- Ti2TaNbC3 [R3m], neutral Ti-on-Ta antisite, 28-atom cell: r2SCAN avg. 1NN radial relaxation around the defect (+ outward, − inward) -0.014 Å, maximum atomic displacement in the host lattice 0.022 Å